DFT results

compound, space group, theory, result
Ti2FeIr2CuIn2, #115, r2SCAN, electron occupation of the 3d subshell per copper atom 9.7; centroid of the occupied Cu 3d PDOS (E_F = 0) -3.34 eV; electron occupation of the 5s subshell per indium atom 1.2; centroid of the occupied In 5s PDOS (E_F = 0) -7.02 eV; electron occupation of the 5p subshell per indium atom 2.6; centroid of the occupied In 5p PDOS (E_F = 0) -3.66 eV
CaBiF5, P21/c, r²SCAN shifted to the HSE06 gap, "photon energy at which the direct absorption coefficient reaches 1 μm⁻¹ 6.56 eV; theoretical absorption onset relative to the band gap 0.53 eV; photon energy at which the direct absorption coefficient reaches 10 μm⁻¹ 6.99 eV; α_dir(589 nm) 0.00 per μm; ideal solar cell efficiency η (thickness L = 0.5 μm, direct absorption) 0.0 %"
YPt4In4, #194, r2SCAN, wavelength of the dip in reflectivity 400 nm; R at the reflectance dip 40 %
Mg2Ag9In, P4/mmm, r2SCAN, average QTAIM charge of Mg 1.57 e; average QTAIM charge of Ag -0.40 e; average QTAIM charge of In 0.42 e